Task: estimate the r²SCAN+rVV10 result for platinum disulfide monolayer/hafnium(10-10) (remark: the sheet didn't stay whole).
Answer: unrelaxed work of adhesion 7.656 J m⁻², interlayer distance 1.088 Å, work function Φ of the contact 3.969 eV and E_vac(with sheet) − E_vac(without sheet) 1.699 eV

Task: estimate the r²SCAN+rVV10 result for arsenene monolayer/zirconium ditelluride.
Answer: unrelaxed work of adhesion 0.235 J m⁻², interlayer distance 3.545 Å, work function Φ of the contact 5.039 eV and E_vac(with sheet) − E_vac(without sheet) -0.102 eV

Q: What does r²SCAN+rVV10 give for Fm-3m NiSi2(111) on I4/mmm BaO2(001) (remark: this method failed a lab check: work of separation)?
A: The work of separation is 2.70 J m⁻².

Q: What does r²SCAN+rVV10 give for silica(100) (I-42d) with a tetragonal InGaAs2(100) [zincblende (110)] overlayer?
A: The shortest film–substrate distance is 1.86 Å.

Task: estimate the r²SCAN+rVV10 result for the platinum(001)/alumina(0001) (corundum structure) interface (remark: this method failed a lab check: a work of adhesion's change between two substrates).
Answer: work of separation 1.33 J m⁻², work of adhesion Wad (at most 2γ_metal) 1.33 J m⁻² and wetting angle 118 degrees
In the lab, Pt on Al2O3 (α) shows a work of adhesion of 2.16 J/m² ((0001) face, liquid metal, sessile drop).

Task: estimate the r²SCAN+rVV10 with HSE06 band edges result for bismuth selenide monolayer/gold(110) (remark: this method failed a lab check: a barrier's change between two contacts, against spectra).
Answer: hole barrier height 1.711 eV

Q: What does r²SCAN+rVV10 with HSE06 band edges give for R-3m SrZrN2(10-14) on Pnma BaCu2S2(001)?
A: The ΔEv (SrZrN2 relative to BaCu2S2) is -0.81 eV and the ΔEc (SrZrN2 relative to BaCu2S2) is -1.70 eV.

Q: What does r²SCAN give for a gadolinium monosilicide contact to Ga2AsSb(001)?
A: The interfacial energy γ is -0.14 J m⁻².

Task: estimate the r²SCAN result for the amorphous Mg0.9Nb0.1O1.15/Si3Ge heterojunction (remark: a learned potential made the glass; this method failed its lab check).
Answer: dielectric layer mass density 3.254 g/cm3 and high-frequency dielectric constant of the insulator 3.134

Q: What does r²SCAN+rVV10 with HSE06 band edges give for an apatite Ca5P3O12F(10-11)/orthorhombic tin monosulfide (100) stack?
A: The ΔEv (Ca5P3O12F relative to SnS) is -3.16 eV and the ΔEc (Ca5P3O12F relative to SnS) is 3.15 eV.

Q: What does r²SCAN+rVV10 give for cubic ruthenium aluminide (100) with an orthorhombic scandium digermanide (010) overlayer?
A: The work of separation is 5.09 J m⁻², the shortest film–substrate distance is 2.36 Å and the work function of ScGe2 minus that of RuAl is 0.55 eV.

Task: estimate the r²SCAN+rVV10 result for Fm-3m BaSe(100) on Pnnm CaCl2(010).
Answer: work of separation 0.27 J m⁻², shortest film–substrate distance 2.99 Å and interface dipole Δ -1.39 eV

Q: What does r²SCAN give for a sodium contact to zinc selenide (110)?
A: The interfacial energy γ is -2.41 J m⁻².

Q: What does r²SCAN with HSE06 band edges give for TiCu on O-terminated diamond(110) (remark: this method failed its lab check)?
A: The electron barrier height is 2.91 eV and the hole barrier height is 2.38 eV.

Task: estimate the r²SCAN+rVV10 result for the CuPd(110)/yttrium oxide (110) (bixbyite type) interface.
Answer: interfacial distance 2.12 Å

Q: What does r²SCAN give for a La5Si3 contact to germanium(100)?
A: The interfacial energy γ is -0.73 J m⁻².

Q: What does r²SCAN+rVV10 give for CsCl-type thallium chloride (100) with a cubic PdCu3(100) overlayer?
A: The shortest film–substrate distance is 2.71 Å and the interface dipole Δ is 1.18 eV.

Q: What does r²SCAN+rVV10 with HSE06 band edges give for a trigonal platinum diselenide (0001) contact to orthorhombic calcium scandate (001) (remark: this method failed a lab check: a barrier's change between two metals on one substrate)?
A: The electron barrier height is 3.19 eV and the hole barrier height is 2.01 eV.

Q: What does r²SCAN with HSE06 band edges give for Hf on BAs(001) (remark: this method failed a lab check: a barrier's change between two contacts on one III–V crystal; this method failed a lab check: a barrier's change between two nitrides or other such compounds on Si or Ge)?
A: The electron barrier height is 1.28 eV and the hole barrier height is 0.48 eV.

Q: What does r²SCAN+rVV10 with HSE06 band edges give for a trigonal zirconium ditelluride (0001) contact to tetragonal barium titanate (100) (remark: this method failed a lab check: a barrier's change between two metals on one substrate)?
A: The electron barrier height is 2.63 eV and the hole barrier height is 0.65 eV.

Q: What does r²SCAN give for a titanium disilicide contact to indium phosphide (110)?
A: The interfacial energy γ is 1.30 J m⁻².

Q: What does r²SCAN with HSE06 band edges give for a VIr3 contact to aluminum nitride (000-1) (remark: this method failed its lab check)?
A: The electron barrier height is 2.07 eV and the hole barrier height is 3.53 eV.

Q: What does r²SCAN+rVV10 with HSE06 band edges give for the 2D heterostructure mercuric iodide/gallium selenide (remark: this method failed a lab check: barrier for holes)?
A: The ΔEv (GaSe relative to HgI2) is 0.095 eV.

Q: What does r²SCAN+rVV10 with HSE06 band edges give for a hexagonal Zr3Al3C5(0001) contact to hexagonal silicon nitride (10-10) (remark: this method failed a lab check: a barrier's change between two metals on one substrate)?
A: The electron barrier height is 3.28 eV and the hole barrier height is 2.51 eV.

Q: What does HSE06 give for a cubic gallium phosphide (110)/cubic copper(I) chloride (110) stack (remark: not checked against measurements)?
A: The ΔEv (GaP relative to CuCl) is 0.05 eV and the ΔEc (GaP relative to CuCl) is -0.09 eV.

Task: estimate the r²SCAN+rVV10 result for fcc rhodium(100) with a cubic carbon(100) overlayer (remark: an idealized interface; this method failed its lab check).
Answer: reciprocal of the relaxed-ion interface capacitance per unit area -3.2 m²/F and additional equivalent oxide thickness (EOT) including ionic relaxation -1.1 Å

Q: What does r²SCAN+rVV10 with HSE06 band edges give for P6422 TaSi2(0001) on P21 Te2O5(10-1) (remark: this method failed a lab check: a barrier's change between two metals on one substrate)?
A: The electron barrier height is 0.06 eV and the hole barrier height is 3.27 eV.

Q: What does r²SCAN+rVV10 give for R-3m Bi2Te3(0001) on P-3m1 La2O3(0001)?
A: The work of separation is 0.30 J m⁻², the shortest film–substrate distance is 3.22 Å and the interface dipole Δ is 0.11 eV.

Q: What does r²SCAN+rVV10 give for pyrochlore calcium pyroniobate (110) with a hexagonal pentatitanium trisilicide (10-10) overlayer?
A: The shortest film–substrate distance is 1.99 Å and the interface dipole Δ is 0.17 eV.

Task: estimate the dielectric-dependent PBE0 result for the amorphous La0.6Ca0.4O1.3/gallium nitride heterojunction (remark: a learned potential made the glass).
Answer: calculated insulator band gap 4.983 eV

Task: estimate the r²SCAN+rVV10 result for the TaSe2 homobilayer.
Answer: normal stiffness 67.2 GPa/nm, tangential interface stiffness (Kt) 21.8 GPa/nm and vdW gap between facing atomic planes 3.098 Å

Q: What does r²SCAN+rVV10 with HSE06 band edges give for a tetragonal tungsten disilicide (101) contact to tetragonal copper aluminum diselenide (101) (remark: this method failed a lab check: a barrier's change between two metals on one substrate)?
A: The electron barrier height is 1.14 eV and the hole barrier height is 1.17 eV.